Calculated properties

Q: What does r²SCAN give for orthorhombic Al8N2As4SbP [Fmm2]?
A: The effective mass of electrons is 0.17 m_e.

Task: estimate the vdW-DF-cx result for an atomically thin sheet of 3R-GaSe (2-layer stack).
Answer: effective mass of electrons 0.14 m_e

Q: What does LDA give for monoclinic ordered In0.5Ga0.5Se [Pm] (remark: doubtful: the gap is so narrow that the bands may be inverted)?
A: The effective mass of electrons is 0.06 m_e.

Task: estimate the PW91 result for Al6AsP2Sb3 [P31m] (remark: doubtful: the gap is so narrow that the bands may be inverted).
Answer: effective mass of electrons 0.13 m_e

Task: estimate the r²SCAN result for Cd4ZnHgTe6 [Pm].
Answer: effective mass of electrons 0.07 m_e

Task: estimate the PW91 result for monoclinic Zn4MgHgS4Se2 [Cm].
Answer: effective mass of electrons 0.15 m_e

Task: estimate the PBE result for K2ReICl5 [I4mm] (remark: doubtful).
Answer: effective mass of electrons 1.60 m_e

Q: What does PBE+D3 give for monoclinic In3Sb3SeS8 [Cm]?
A: The effective mass of electrons is 0.33 m_e.

Task: estimate the PBEsol result for Li2AlInTe4 [I-4].
Answer: effective mass of electrons 0.49 m_e

Q: What does PBEsol+D3 give for monoclinic SnCN2H5I2Br [Pm]?
A: The effective mass of electrons is 0.39 m_e.

Q: What does WC give for cubic In4CdZnO8 [F-43m]?
A: The effective mass of electrons is 0.17 m_e.

Q: What does r²SCAN give for a sheet of ScGeBiTe4 [R3m] (1 layer)?
A: The effective mass of electrons is 0.52 m_e.

Q: What does PBEsol give for ScIn6GaO12 [R3]?
A: The effective mass of electrons is 0.21 m_e.

Q: What does PBE give for KNaH2Se2 [Pm]?
A: The effective mass of electrons is 0.32 m_e.

Q: What does PBEsol give for monoclinic BaNCSI [P21/m]?
A: The effective mass of electrons is 1.12 m_e.

Task: estimate the PBE+D3(BJ) result for monoclinic ordered Hf0.5Zr0.5Cl4 [P2] (remark: doubtful).
Answer: effective mass of electrons 6.75 m_e